Simulation summary

Calculations on a Bi_Sb center in Mg2InSbN4 (space group Pmn2_1) (1 out of 4) with HSE06 yield a calculated width of the largest electronic gap close to EF of 1.982 eV and a calculated highest occupied to lowest unoccupied eigenvalue gap of 1.982 eV.

With HISS, we obtain for a (010)-oriented surface of Y6Rh5Pd (space group Cmmm) (14.4 Å thick film) (remark: doubtful: it includes the strain energy of another functional's geometry) a surface energy γ of 1.36 J/m².

With r2SCAN, we obtain for Zn substituting for P in a sheet of AgP2VS6 (1 in 4) (remark: not the ground state; doubtful) an ionization potential of 6.16 eV.

Calculations on a K_Ba^{0} center in KBa2O6I (space group R-3) (supercell size: 30 atoms) with r2SCAN yield a cell spin magnetic moment of 1 Bohr magnetons and a largest atomic spin magnetic moment of 0.139 Bohr magnetons.